First-principles data

At the PET-OMat-S+D3(BJ) (machine-learned potential) level, ordered Sn1.5Ge1.5N4 (Imm2, no. 44) shows a B_0 of 186 GPa.

At the PBE+D3 level, ordered Sn0.1Ge0.9 (Imm2, no. 44) shows a B_0 of 54 GPa.